Computed values

DFT (r2SCAN) predicts that the (20-1) surface of TaMo5 (C2/m) (ending in TaMo2 over 3 Mo) has a vacuum work function of 4.6 eV.